DFT results

With HSE, we obtain for the (100) surface of MnAuO3 [P21/m, No. 11] (slab thickness = 8.9 Å) (remark: not the ground state) an ionisation energy of 7.98 eV.